When a substitutional chlorine impurity (Cl_O) in amorphous InGaZnO4 prepared by melt quenching at 3 K/ps (at an O site originally bonded to Zn at 1.98 Å, In at 2.15 Å, In at 2.17 Å, In at 2.19 Å) is calculated with HSE06 (remark: a learned potential made the glass; not checked against measurements; one site in one model), the Fermi level, counted upwards from the conduction band minimum, at which the ion takes two electrons and parts into a neutral O vacancy and a distant ion (charge +1) is 0.54 eV.
When the Sn-Sb pair (Sn_{Ge}–Sb_{Si}) in zinc-blende Si0.5Ge0.5 (an ordered alloy, charge +1, atom: Ge with 3 Si at 2.38 to 2.39 Å and 1 Sb at 2.60 Å, 2.6 Å from the defect) is calculated with HSE06 ΔSCF on r2SCAN geometries (remark: such values missed their lab check; one k-point can split like atoms by about 0.3 eV), the Ge 2p core-level binding energy shift from the defect-free crystal is 0.52 eV.
We ran r2SCAN+rVV10 on a C atom (in CH3Zn; bonded to 3 H and Zn) of the adsorbed product of the step O-H* + ZnMe2 → O-ZnMe* + CH4 on hydroxylated wurtzite ZnO(0001), with 5.6 bridging OH per nm² (coverage 0.92 per nm²) (remark: the slab has an unscreened polarization field; the product may have lower forms) and found that its d(C–H) is 1.09 Å, its d(C–Zn) is 1.94 Å and its Δz above the uppermost heavy atom of the adsorbate-free surface is 3.4 Å.
When CHOH adsorbed on I-precovered Mo(110) with 5.3 I atoms per nm² (1.12 nm² cell) is calculated with optB88-vdW//rev-vdW-DF2 (remark: the same calculation in rev-vdW-DF2 missed its lab check on clean surfaces), the reaction energy to form it from the gases CH4, H2O and H2 is 1.69 eV.
When an O atom (bonded to 3 In and 1 Zn; 2.69 Å from the defect) at interstitial H (charge +1; as a hydroxyl; nearest metals In at 2.6 Å, In at 2.6 Å, In at 2.7 Å, Zn at 2.8 Å and Zn at 2.9 Å) in amorphous In-Zn-O with In:Zn = 2:1 is calculated with r²SCAN (remark: such values missed their lab check; a learned potential made the glass), the ¹⁷O NMR quadrupolar coupling parameter C_Q is 2.75 MHz and the EFG tensor asymmetry is 0.33.
We ran HSE06 on r2SCAN geometries on a Ga atom (bonded to 4 O; to 5 O without the defect; 1.99 Å from the defect) at an O vacancy (charge +2; the missing O was bonded to 1 In, 1 Ga and 2 Zn; nearest metals Ga at 2.0 Å, Zn at 2.1 Å, Zn at 2.5 Å, In at 2.7 Å and Ga at 3.5 Å) in amorphous In-Ga-Zn-O (In:Ga:Zn = 1:3:2) (remark: such values missed their lab check; a learned potential made the glass; includes a lasting rearrangement of the glass) and found that its ⁷¹Ga quadrupolar coupling constant C_Q is -17.9 MHz.
We ran HSE06 on N on O's site in amorphous Ga-Zn oxide (Ga:Zn = 5:1) (at an O site originally bonded to Ga at 1.84 Å, Ga at 1.88 Å, Ga at 1.90 Å) (remark: a learned potential made the glass; not checked against measurements, and a related check on crystals missed; the RPA puts such levels lower in energy; one site in one model) and found that its (+1/-1) CTL below the CBM is 1.69 eV.
We ran r2SCAN+rVV10 on the band of the O-H stretch of weakly hydrogen-bonded OH bonded to two Ir (one mode per cell) at the reacting site after the step RuCp2 → C10H9Ru* + H* (RuCp2 dissociates at a C-H bond of a ring) on (2×2)-O/Ir(111), 0.25 ML in fcc hollow sites (1.0 nm² cell) (remark: such values missed their lab check in r2SCAN+rVV10; the product may have lower forms) and found that its harm. freq. is 3237 1/cm and its harmonic vibrational frequency upon H-to-D isotopic substitution is 2358 1/cm.
When the reaction SiH3SiH* → SiH3* + SiH* on Si-terminated HfSi(210) (axes b < c < a) is calculated with harmonic transition-state theory on r2SCAN+rVV10//rev-vdW-DF2 (remark: the same calculation in rev-vdW-DF2 missed its lab check on barriers; an adsorbate has partly split), the log10 of the forward rate constant in s⁻¹ at 200 °C is 5.7, the log10 of the forward rate constant in s⁻¹ at 300 °C is 6.9 and the log10 of the forward rate constant in s⁻¹ at 400 °C is 7.7.
We ran HSE06 at r2SCAN's lattice on the P-P pair (P_{N}–P_{N}) in wurtzite GaN [P63mc] (charge +2, Cs symmetry) and found that its ⟨d(P–Ga)⟩ over 3 Ga neighbors of the defect P is 2.260 Å.
When the aqueous reaction H2O2 + H8O6Si4 (SMILES O[Si]1(O)O[SiH2]O[SiH2]O[SiH2]O1) → Si(OH)2(OOH)(OSiH2OSiH2OSiH2OH) (undissociated molecules at 1 mol/L in pure water, no explicit solvent) is calculated with r2SCAN-D4/SMD//B3LYP-D4 (remark: checked against only a few measurements), the reaction free energy at 25 °C is 45.3 kJ/mol.
When outward migration of fluorine at the Ni/Si-terminated (111) surface of NiSi (axes b < a < c, the most weakly bound atom of an adsorbed layer of 5.2 F atoms/nm² (4 per cell), with the others left on the surface, from its most stable site up to 2.15 Å deep to that on the surface) is calculated with rev-vdW-DF2 (remark: not checked against measurements; metastable, as a structure with another adatom moved lies lower; a whole plane shifted sideways, so it may depend on the slab's size; the saddle leads to a state with another adatom moved), the ZPE-uncorrected overall barrier is 0.20 eV and the ZPE correction to E_a is -0.01 eV.